Calculated properties

monoclinic hafnium oxide (P21/c), La_{Hf}-H_{i} complex, charge -2, C1 symmetry, local vibrational mode: the 2nd highest of 3 / r²SCAN / isotope shift of the harmonic wavenumber (D in place of the defect's H) -342.4 cm-1 / harmonic H/D wavenumber ratio (D in place of the defect's H) 1.379
gallium nitride, B_{Ga}-Ca_{Ga} complex, charge 0, Cs symmetry, local vibrational mode: the 7th highest of 9, in a phonon gap / r²SCAN (remark: its lab check passed, but had no case like this) / isotope shift of the harmonic wavenumber (¹⁰B in place of ¹¹B at the defect's B) 5.7 cm-1